First-principles data

Within LDA, trigonal W2V2Se3Te5 (P3m1) (ferromagnetically ordered) is found to have a magnetization M of 0.12 μB per atom. Within MACE-MPA-0 (machine-learned potential), rhombohedral Al3B2P2As3 (R3m) (-1% (11-20) biaxial strain) is found to have an energy relative to the unstrained structure of 1.822 meV per atom and a mean in-plane stress σ_∥ (positive = tensile) of -1.561 GPa.